DFT results

the gas-phase dissociative ionization e⁻ + C2F3 → C2F2⁺ + F + 2 e⁻, parent molecule: trifluorovinyl radical by ωB97M-V//ωB97X-D3(BJ) (remark: not checked against measurements) => thermochemical onset at 0 K 14.04 eV
substitutional Se on the P site in freestanding single-layer black phosphorus by r2SCAN+rVV10 => favoured charge state q for EF in the middle of the gap 0.00 e
Mo(CH2CHCH2)Cp adsorbed on Mo(321) by r2SCAN+rVV10//rev-vdW-DF2 (remark: the same calculation in rev-vdW-DF2 missed its lab check) => energy of formation from Mo(s), CH4(g) and H2(g) 5.51 eV
reaction CH3C(CH2)CH2* → tmm* + H* on Si-terminated tetragonal MoSi2(112), tmm: trimethylenemethane by RPBE//rev-vdW-DF2 => transition-state energy relative to the adsorbed reactant 0.86 eV
WSi2 (I4/mmm), C11b structure, in tension along [100], other stresses relaxed by DFT-r2SCAN (remark: past the first instability in r2SCAN) => minimum Si–Si distance at maximum stress among atoms that are neighbors in the unstrained crystal 2.5 Å, max. Si-Si interatomic distance at max. stress (zero-strain neighbor list) 2.76 Å, shortest interatomic distance d(W–Si) at the highest stress for pairs that were neighbours before straining 2.59 Å, length of the longest original W–Si bond at the stress maximum 2.72 Å
WF5 + NH2⁺ product channel in the gas-phase dissociation of WF5(NH2)⁺ by ωB97M-V//ωB97X-D3(BJ) (remark: not checked against measurements) => dissociation energy at 0 K 4.06 eV
wurtzite Al0.75Sc0.25N with Y on 16.7% of the cation sites, (0001) film at +2% biaxial strain, one quasi-random Al28Sc12Y8N48 cell by DFT (LDA) (remark: not checked against measurements) => vL along c at constant D 7.75 km/s
non-crystalline HfO2 carrying 6.7 OH per nm² of surface, N atom (bonded to 3 H, and to Hf of the surface) of intact adsorbed NH3, adsorption density 0.84 nm⁻² by PBEsol ΔSCF on r2SCAN+rVV10 geometries (remark: not checked against measurements; one small patch, and a learned potential made the glass) => N 1s BE shift from N with 3 bonded H neighbors in NH3 vapor -0.46 eV
Sc4Ru7Ge6 (Im-3m, #229), r2SCAN lattice parameters and atomic positions by r2SCAN + Boltzmann transport with a constant mean free path (remark: not checked against measurements) => transverse orbital magnetoresistance Δρ/ρ at Bλ = 100 T nm (averaged over three axes) 4.3 %, transverse orbital magnetoresistance Δρ/ρ at Bλ = 1000 T nm (averaged over three axes) 88 %, orbital LMR at B × MFP = 100 T nm (mean of three axes) 2.4 %, orbital LMR at B × MFP = 1000 T nm (mean of three axes) 25 %
wurtzite GaN (P63mc, #186), Si atom occupying a N lattice site (Si_N), net magnetization 1 μB (q = +2), 2 μB (q = +1), metastable geometry for q = +2 by DD-r2SCAN (remark: one charge is never the lowest (negative U); the same atoms are lower as another defect) => generalized coordinate change ΔQ, charge states +2/+1 1.75 amu^½ Å, largest atom displacement on changing charge state, +2/+1 0.14 Å
an extra Cu atom in amorphous Si2N2O, charge +2, Fermi level at mid-gap, mean over cells' lowest sites by r2SCAN+rVV10 on r2SCAN geometries (remark: not checked against measurements; a learned potential made the glass; the guest binds to a flaw of the glass in some cells; the glass settled further in some cells) => E_sol (ref. bulk Cu) 3.97 eV, formation energy with μ_Cu set to the energy of an isolated Cu atom -0.16 eV
reaction Rh(cod)* → Rh(cyclo[CH2CH2CHCHCH2CHCHCH])* + H* on Rh(111) precovered with 4.0 N per nm², 1.01 nm² cell, cod: 1,5-cyclooctadiene by rev-vdW-DF2 (remark: this method missed its lab check on clean surfaces' barriers; the barrier may be too low, as DFT didn't follow the whole path) => transition-state energy relative to the adsorbed reactant 1.10 eV, reverse activation barrier from the separately adsorbed products 0.56 eV, ETS(covered) − ETS(clean), both relative to the gas phase -0.17 eV
Ti(NH2)F4 adsorbed on N/Ti-terminated TiN(100) by RPBE//rev-vdW-DF2 (remark: the same calculation in rev-vdW-DF2 missed its lab check) => E_form using solid Ti and HF, NH3 and H2 gases as references -7.82 eV
amorphous InGaZnO4 (cooled at 3 K/ps), In atom (bonded to 6 O at 2.10 to 2.44 Å), defect-free, quenched sample 4 by DFT-r2SCAN (remark: such values missed their lab check, which had only other elements; a learned potential made the glass) => indium-115 quadrupolar coupling C_Q 330 MHz, EFG tensor asymmetry 0.08
fluorinated rutile GeO2(110), with 5.6 terminal F and 5.6 bridging F per nm², etch step *GeF2 + HF(g) → *GeF2-F + H (on 1 O) (HF splitting its H-F bond), at a site with one Ge that starts bonded to O at 1.84, O at 1.84, O at 1.86, O at 1.86, F at 1.92 and F at 1.92 Å, 1.07 nm² cell by r2SCAN+rVV10 (remark: other bonds change too; sensitive to the slab's thickness; the product isn't quite the equation's) => zero-point vibrational energy (ZPVE) contribution to the reaction energy from isolated reactants to product 0.15 eV
the gas-phase dissociative electron attachment e⁻ + GaCl(NH2) → Ga(NH2) + Cl⁻ by r2SCAN-D4//ωB97X-D3(BJ) (remark: not checked against measurements) => thermochemical onset at 0 K -0.93 eV